Computed values

Bi2RuFeO6 in R3, No. 146, +2% biaxial strain in the (0001) plane by DFT-PBEsol → a-axis lattice constant 5.730 Å, c 12.85 Å, D_calc 9.147 g/cc, average distance from each atom to its closest neighbor 2.089 Å, shortest Fe nearest-neighbour distance 1.998 Å, distance from iron to the furthest atom in its first coordination sphere 2.109 Å
MoAg6 in Fm-3m, No. 225, -0.5% uniaxial strain along [111] by DFT-PBEsol → a-axis lattice constant 8.046 Å, D_calc 9.475 g/cc, average distance from each atom to its closest neighbor 2.838 Å, shortest Ag nearest-neighbour distance 2.838 Å, distance from silver to the furthest atom in its first coordination sphere 2.851 Å, average transverse strain 0.186 %
TiRuIr2O8 in Cmm2, No. 35, -0.8% uniaxial strain along [010] by DFT-PBE → a-axis lattice constant 6.449 Å, unit-cell edge length b 6.442 Å, c 6.247 Å, D_calc 8.464 g/cc, average distance from each atom to its closest neighbor 1.970 Å, shortest O nearest-neighbour distance 1.955 Å
Sn3SSe5 in R3, No. 146, +0.75% biaxial strain in the (0001) plane by PBE+D3(BJ) → a-axis lattice constant 6.651 Å, c 17.79 Å, D_calc 5.724 g/cc, average distance from each atom to its closest neighbor 2.679 Å, shortest Sn nearest-neighbour distance 2.618 Å, distance from tin to the furthest atom in its first coordination sphere 2.744 Å